According to DFT-PBEsol, Li4Rh2AlGa [P-4m2] has a V/N of 13.2 A^3/atom. According to vdW-DF3-opt2, orthorhombic BaSr₃Ni₂H₈ [Amm2, No. 38] has a V/N of 14.7 A^3/atom. At the DFT-r2SCAN level, Ti2CrCo [P4/mmm] shows a V/N of 13.2 A^3/atom. At the EAM (force field) level, monoclinic Fe₆Co₂PdPtNi₂ [Cm, No. 8] shows a V/N of 11.8 A^3/atom. At the DFT-r2SCAN level, tetragonal Nb₆MoCr [I4/mmm, No. 139] shows a V/N of 16.8 A^3/atom. According to DFT-PBEsol, orthorhombic Hf₂WPt [Cmmm, No. 65] has a V/N of 17.7 A^3/atom. According to DFT-PBEsol, rhombohedral Cs₂K₂CdAsP [R3m, No. 160] has a V/N of 40.8 A^3/atom. At the DFT-HSE06 level, monoclinic Na₂H₂Cl₃F [Pm, No. 6] shows a V/N of 19.8 A^3/atom.